First-principles data

r²SCAN+rVV10 predicts that HfZrS4 in C2/m (at 300 K) has an upper cut-off frequency enclosing 50% of the integrated spectral thermal conductivity κ(ω) of 38 cm-1 and an upper cut-off frequency enclosing 90% of the integrated spectral thermal conductivity κ(ω) of 123 cm-1.
HSE06 with spin–orbit coupling gives electrons in the conduction band of Hg₂Ge₂AsP₃ in C2, monoclinic a maximum power factor divided by relaxation time at 300 K of 0.78 ×10¹⁰ W/(m K² s), a maximum power factor divided by relaxation time at 600 K of 2.1 ×10¹⁰ W/(m K² s) and a maximum power factor divided by relaxation time at 900 K of 5.3 ×10¹⁰ W/(m K² s).
HSE06 with spin–orbit coupling gives electrons in the conduction band of Zr₂Ni₂GaSb in I-42d, tetragonal a Seebeck coefficient S at T = 600 K and doping concentration 1e+18 cm⁻³ of -593 μV K⁻¹, a Seebeck coefficient S at T = 600 K and doping concentration 1e+19 cm⁻³ of -425 μV K⁻¹, a Seebeck coefficient S at T = 600 K and doping concentration 1e+20 cm⁻³ of -234 μV K⁻¹ and a Seebeck coefficient S at T = 600 K and doping concentration 1e+21 cm⁻³ of -77 μV K⁻¹.
r²SCAN with spin–orbit coupling gives p-type conduction in Na₂Zn₂O₃ in P2₁/c, monoclinic a Seebeck coefficient S at T = 300 K and doping concentration 1e+18 cm⁻³ of 521 μV K⁻¹, a Seebeck coefficient S at T = 300 K and doping concentration 1e+19 cm⁻³ of 326 μV K⁻¹, a Seebeck coefficient S at T = 300 K and doping concentration 1e+20 cm⁻³ of 156 μV K⁻¹ and a Seebeck coefficient S at T = 300 K and doping concentration 1e+21 cm⁻³ of 76 μV K⁻¹.
DFT-r2SCAN predicts that tetragonal lanthanum oxychloride in P4/nmm, tetragonal (300 K) has a lattice thermal conductivity κL in the a direction of 6.9 W m⁻¹ K⁻¹, a lattice thermal conductivity along the b axis of 6.9 W m⁻¹ K⁻¹ and a lattice part of the thermal conductivity along c of 2.1 W m⁻¹ K⁻¹.
HSE06 with spin–orbit coupling gives p-type conduction in Te₂O₃F₂ in P-1, triclinic a maximum power factor divided by relaxation time at 300 K of 22 ×10¹⁰ W/(m K² s), a maximum power factor divided by relaxation time at 600 K of 33 ×10¹⁰ W/(m K² s) and a maximum power factor divided by relaxation time at 900 K of 35 ×10¹⁰ W/(m K² s).
r²SCAN+rVV10 gives AuF in P21/m (at 600 K) an upper cut-off frequency enclosing 50% of the integrated spectral thermal conductivity κ(ω) of 62 cm-1 and an upper cut-off frequency enclosing 90% of the integrated spectral thermal conductivity κ(ω) of 158 cm-1.
r²SCAN+U gives 2H-AgCoO2 in P63/mmc (at 300 K) a heat-carrier mean free path (median) of 100 nm, a median velocity of the phonons responsible for heat conduction of 4.6 km/s and a median relaxation time τ of the heat carriers of 19 ps.
r²SCAN+rVV10 and r²SCAN predicts that BiSeBr in Pnma has an average LO phonon energy of 16 meV.
DFT-r2SCAN predicts that zinc aluminum selenide in I-4, tetragonal (remark: signs depend on the cell's orientation) has a piezoelectric matrix element d14 (strain-charge form) of 2.3 pC/N, a piezoelectric matrix element d15 (strain-charge form) of 0.1 pC/N, a piezoelectric matrix element d31 (strain-charge form) of -0.1 pC/N and a piezoelectric matrix element d36 (strain-charge form) of 2.7 pC/N.
DFT-r2SCAN predicts that YbPd₂Ge₂ in I4/mmm, tetragonal has an average volume per atom of 18 Å³/atom.
HSE06 with spin–orbit coupling gives p-type conduction in palmierite-type strontium orthovanadate a Seebeck coefficient S at T = 600 K and doping concentration 1e+18 cm⁻³ of 815 μV K⁻¹, a Seebeck coefficient S at T = 600 K and doping concentration 1e+19 cm⁻³ of 617 μV K⁻¹, a Seebeck coefficient S at T = 600 K and doping concentration 1e+20 cm⁻³ of 419 μV K⁻¹ and a Seebeck coefficient S at T = 600 K and doping concentration 1e+21 cm⁻³ of 222 μV K⁻¹.